First-principles data

| crystal | space group | system | theory | result |
|---|---|---|---|---|
| Mo₃TiS₂Se₆ | #8 | Bi(S) center (next to 1 Mo and 2 Ti), sublattice concentration 1/4 | r2SCAN+D3(BJ)-ATM | density of states N(E) averaged over approximately EF ± 0.4 eV 0.290 states/eV per atom |
| Mg₅CaSe₆ (010) surface | #12 | 17.6 Å slab | DFT (LDA) | ionization potential (IP) 5.07 eV |
| Zr2Pt2SSe7 | P3m1 | - | DFT-r2SCAN | density of states N(E) averaged over approximately EF ± 0.4 eV 0.142 states/eV per atom |
| Ag₃CaSr (010) surface | #63 | 13.9 Å slab | DFT-PBEsol | work function 2.89 eV |
| GdCu | - | (110) film, about 12 Å thick, with In for the outermost Cu | DFT-HSE06 | density of states N(E) averaged over approximately EF ± 0.2 eV 0.502 states/eV per atom; spin polarization near EF 13.69 %; highest spin moment of any atom 7.312 Bohr magnetons |
| Zn₃MgS₂Se₂ | #156 | Ga(Zn) center (site 4 of 6), sublattice concentration 1/18 | MACE-MPA-0 (machine-learned potential) | substitution energy E_sub 0.52 eV |
| Ga2TeSe4 | I4/m | - | DFT-HSE06 | ρ_calc 5.098 g cm⁻³; mean nearest-neighbour (NN) spacing 2.485 Å; lattice constant a 7.675 Å; cell length c 6.447 Å; mean nearest-neighbour (NN) distance of gallium for a coordination number of 4 2.431 Å |
| Ga₂ZnSSe₃ | #1 | - | DFT-r2SCAN | computed widest gap in the density of states around EF 2.197 eV; computed electronic gap between occupied and empty levels 2.197 eV |